Within PBEsol, In2Zn2O5 (R3m) is found to have a direction-averaged hole mass m_h (harmonic mean) of 1.776 mₑ, a Hill-averaged shear modulus G_H of 45.26 GPa, an aggregate Young's modulus Y (VRH) of 123.2 GPa, a C11 of 224.8 GPa and a C12 of 151.9 GPa.
Within BEEF-vdW, the (101) face of Co8Mo (I4/mmm) (d_slab = 12.7 Å) (remark: doubtful) is found to have an electron work function of 4.7 eV.
A neutral Ag-site vacancy in CuAgNiCo5 (P2) (32 atoms per supercell, pure elements as reference) was studied in r2SCAN+rVV10 (remark: doubtful: it includes the strain energy of another functional's geometry), where its formation energy E_f equals 0.7 eV.
Within SG4, TaZrSr2O6 (Fm-3m) is found to have an incompressibility of 179 GPa.
Substitutional Li on the Pd site in Pd2SrGeP (I4mm) (sublattice concentration 1/10) was studied in rev-vdW-DF2 (remark: doubtful: it includes the strain energy of another functional's geometry), where its substitution energy E_sub equals -0.1 eV.
Within LDA, a 2D form of Be2H3BO5 (P1) (3-layer) is found to have a computed bandgap of 0.0 eV.
Within r2SCAN+SOC, the (100) face of ZnCu2Y (Pnma) (d_slab = 3.4 Å) (remark: doubtful) is found to have an average DOS within approximately ±0.2 eV of the Fermi level of 0.591 states/eV per atom.
Within PBEsol, the (10-10) face of GaRuHf (P-62m) (d_slab = 6.1 Å) is found to have an average DOS within approximately ±0.2 eV of the Fermi level of 1.021 states/eV per atom.
Substitutional Cl on the S site (site 3 of 3) in AlLa3MgS7 (P6_3) (sublattice concentration 1/14) was studied in r2SCAN, where its substitution energy E_sub equals 0.9 eV.
Within HSE06, a neutral Fe-on-P antisite in ScFe2CP (Cmcm) (30-atom cell) is found to have an average DOS within approximately ±0.4 eV of the Fermi level of 0.328 states/eV per atom.
Substitutional Pb on the Al site (next to 7 Al, 3 Ir and 1 Ti) in Al8Ir2Ti (Immm) (4.17% Pb-doped) was studied in PBEsol (remark: doubtful: the average over energy may be far from the value at the Fermi level itself, and can even change the other way), where its average DOS within approximately ±0.4 eV of the Fermi level equals 0.304 states/eV per atom.
Within BEEF-vdW, NiCo3La2Si4 (P-4m2) is found to have an average DOS within approximately ±0.4 eV of the Fermi level of 0.765 states/eV per atom, a spin polarisation near the Fermi level of 7.38 % and a largest local spin magnetic moment μ_spin of 0.800 μB.
Within PBEsol, a neutral Te self-interstitial in InZr4Te8 (R-3m) (supercell of 26 atoms) is found to have an average DOS within approximately ±0.4 eV of the Fermi level of 0.419 states/eV per atom.
Within r2SCAN+rVV10, a neutral S-site vacancy (site 4 of 4) in MoNbZr2S8 (Imm2) (24 atoms per supercell, pure elements as reference) is found to have a formation energy E_f of 3.1 eV.
A neutral Cu self-interstitial in CuKS (P6_3/mmc) (supercell of 24 atoms) was studied in HSE06, where its computed E_LUMO − E_HOMO equals 0.771 eV, its total spin magnetic moment of the cell equals 1 μB and its largest local spin magnetic moment μ_spin equals 0.191 μB.
The (110) face of AlZn4Pd5 (P4/mmm) (d_slab = 8.6 Å) was studied in PET-OMat-S (machine-learned potential), where its surface energy γ equals 1.0 J/m^2.
Within PET-MAD-S 1.6+D3(BJ) (machine-learned potential), H8N2IBr (P4mm) is found to have an incompressibility of 15 GPa.
Within PBEsol, a neutral Fr-site vacancy in Au4KFrP2 (I-4m2) (32 atoms per supercell, pure elements as reference) is found to have a formation energy E_f of 2.3 eV.
The (110) face of Bi2In2CuAg (F222) (d_slab = 9.7 Å) was studied in r2SCAN+SOC, where its average DOS within approximately ±0.2 eV of the Fermi level equals 0.423 states/eV per atom.
Within PBEsol, VHf2NbC4 (C2/m) is found to have a min. optical phonon freq. at Γ (imag. as negative) of 151.5 cm^-1.
Within HSE06, plumboselite (Pb3SeO5) (Cmc2_1) (remark: doubtful: it includes the strain energy of another functional's geometry) is found to have a formation energy of -1.0 eV per atom.
Within r2SCAN, ZrMoWO8 (Cc) (remark: doubtful) is found to have a direction-averaged hole mass m_h (harmonic mean) of 2.166 mₑ.
Within HSE06, substitutional Ga on the Al site in AlCr2C (R-3m) (sublattice concentration 1/7) is found to have an average DOS within approximately ±0.4 eV of the Fermi level of 0.240 states/eV per atom, a spin polarisation near the Fermi level of 11.17 %, a total spin magnetic moment of the cell of 39.23 μB and a largest local spin magnetic moment μ_spin of 2.778 μB.
Ni2Se3S (C2/m) was studied in PBEsol+DMFT, where its maximum dynamically screened moment of a d shell in the paramagnetic state equals 0.089 μB, its largest unscreened (instantaneous) d-shell local moment equals 1.095 μB and its quasi-particle mass in units of the bare band mass equals 1.152.
The (001) face of Cu6Pd5Fe (Immm) (d_slab = 5.7 Å) was studied in EAM (force field), where its surface energy γ equals 1.6 J/m^2.
Within r2SCAN, substitutional Zn on the In site in a sheet of InSbGeTe4 (sublattice concentration 1/4) is found to have an a-axis length of 4.245 Å, a thickness between the outermost atoms of 10.72 Å, a doped-site bond distance d_avg, averaged over the 6 nearest neighbours of 3.248 Å and a ΔA_atom/A_atom of -0.948 %.
Within PET-OMat-S (machine-learned potential), Pt3PdCoFe5 (Pmm2) is found to have a v_t (polycrystal) of 2.170 km s⁻¹ and a Debye temperature from elastic wave velocities of 304.1 K.
The (100) surface of Y2IrSi2 (P4/mbm) (12.9 Å film) was studied in optB88-vdW, where its average DOS within approximately ±0.2 eV of the Fermi level equals 0.645 states/eV per atom.
Substitutional Al on the Si site in InSiS3 (P-31m) (sublattice concentration 1/6) was studied in LDA (remark: doubtful), where its total spin magnetic moment of the cell equals 0.485 μB and its largest local spin magnetic moment μ_spin equals 0.065 μB.
Sc2Sb2SeS5 (Pm) was studied in BEEF-vdW, where its direction-averaged hole mass m_h (harmonic mean) equals 0.867 mₑ and its excess enthalpy over a mechanical mixture of P21/m ScSbSe3 and P21/m ScSbS3 equals -0.081 meV per atom.
Within r2SCAN+D3(BJ), Hf3ScTe8 (C2/m) is found to have a computed bandgap of 0.0 eV.
The (10-10) face of AcOH (R-3m) (d_slab = 3.6 Å) was studied in PBEsol, where its ionization potential equals 4.8 eV.